| Formula | Symmetry | Case | Functional | Remark | Result |
|---|---|---|---|---|---|
| Zr₃HfO₈ | P4̄m2 | -3% (001) biaxial strain | MACE-MPA-0+D3(BJ) (machine-learned potential) | - | strain energy per atom 36.20 meV/atom; mean biaxial stress (tension positive) -17.49 GPa |
| CdAl2Se4 | Fd-3m | on the lattice of CdCr2Se4 | LDA | - | electron band mass 0.08 m_e |
| SrNiGe2O6 | C2/c | - | PBE+U | - | volume 12.9 Å^3/atom |
| matlockite-type SrFBr | - | - | HSE06@PBE | - | calculated band gap Eg 6.40 eV |
| BiLiBr₄ | R3̄m | - | PBE+D3(BJ) | - | softest optical mode frequency at q = 0 (negative if unstable) 18.74 cm⁻¹ |
| Mg₁₄LiSbO₁₆ | P4/mmm | +0.75% (110) biaxial strain | PBEsol | - | strain energy per atom 1.011 meV/atom; mean biaxial stress (tension positive) 2.501 GPa |
| InGaAsCl | R3m | - | r²SCAN | - | electron band mass 0.57 m_e |
| RuCaO₃ | I4/mcm | - | PBEsol | - | near-Fermi-level density of states (DOS, window half-width ≈ 0.2 eV) 0.731 states/eV per atom; spin polarization near EF -27.31 %; maximum local spin moment 0.241 μ_B |
| GeSi₅N₈ | I4̄ | - | PET-MAD-S 1.6 (machine-learned potential) | - | E_f -1.03 eV atom⁻¹ |
| TiGeO4 | P21/c | on the lattice of SnGeO4 | PBE | without LO-TO splitting | maximum zone-center phonon frequency (no LO-TO splitting) 679 cm⁻¹ |
| Co₃Fe | P6̄m2 | - | LDA | - | near-Fermi-level density of states (DOS, window half-width ≈ 0.4 eV) 1.097 states/eV per atom; spin polarization near EF -61.20 %; maximum local spin moment 2.525 μ_B |
| TiNiGe | F-43m | on the lattice of TiNiSn | PBEsol | - | mean distance to the closest neighbouring atom 2.540 Å; mean bond length between the Ge site and its 4 nearest neighbours 2.540 Å |
| Rb₅PH₂ | P4/mmm | - | PBE+D3(BJ) | doubtful | cell length c 9.405 Å |
| HgCdMg₂Te₄ | Cm | +1.5% (001) biaxial strain | PBEsol | - | maximum distance from Te to its first-shell neighbors 2.846 Å; εzz (z normal to the (001) plane) -1.851 % |
| V₃Nb₃S₈ | Pm | - | WC | - | calculated band gap Eg 0.00 eV |
| Pb₂GeGa₅ | P3m1 | - | PBEsol | - | E_f 0.14 eV atom⁻¹ |
| AlB2-type WB₂ | - | - | r²SCAN | - | elastic Debye temperature θD 562.9 K |
| Ba2H3NS6 | P-62m | - | PBE | without LO-TO splitting | maximum zone-center phonon frequency (no LO-TO splitting) 2570 cm⁻¹ |
| Sn₂Mo | P6₂22 | - | PBEsol | - | bulk modulus B 138 GPa |
| Mo₄TaTi | Amm2 | - | PBE | - | lattice parameter a 4.489 Å; lattice parameter b 3.188 Å; cell length c 13.55 Å; density 10.50 g cm⁻³; mean distance to the closest neighbouring atom 2.722 Å; shortest bond length from Ti to its first coordination sphere 2.704 Å |
| Ti₂ZrPb₃O₉ | P4mm | - | LDA | - | hole conductivity effective mass (directional harmonic mean) 0.561 m_e |
| IrRuSi₄ | R3̄m | - | PET-OMat-S (machine-learned potential) | doubtful: it relaxed to a cell whose proportions differ from the given one's by over 8% | VRH shear modulus G 46.95 GPa; E_VRH 129.2 GPa; second-order elastic constant C11 241.8 GPa; second-order elastic constant C12 138.5 GPa; second-order elastic constant C13 137.0 GPa; second-order elastic constant C33 254.8 GPa |
| Ti₃N₂O₃ | Cmc2₁ | - | LDA | doubtful: it includes the strain energy of another functional's geometry | E_f -2.69 eV atom⁻¹ |
| BiFe | Cmcm | - | r2SCAN+rVV10 | not the ground state; doubtful: it includes the strain energy of another functional's geometry | E_f 0.44 eV atom⁻¹ |